DFT results

At the optB88-vdW//rev-vdW-DF2 level, the reaction of adsorbed N(CH$_3$)$_2$ with adsorbed N$_2$H$_4$ to form adsorbed HN(CH$_3$)$_2$ and NH$_2$NH on Mo(321) (remark: not checked against measurements) shows a reaction energy (each species adsorbed separately) of 0.06 eV.